DFT results

Compound & Symmetry & Functional & Result \\
\hline
KTlF3 & P-1 & r2SCAN & electron effective mass 0.94 m_e \\
Ba2SrGa2O6 & I4/mmm & r²SCAN + spin-orbit coupling & r2SCAN gap with the coupling 1.61 eV \\
La2Y2Rh3 & I213 & r2SCAN & formation energy -0.76 eV/atom \\
Cu2PdSnS4 & I-42m & r2SCAN & width of hyperbolic range 0.00 eV; mean interband ε2 from 800 to 2500 nm 11 \\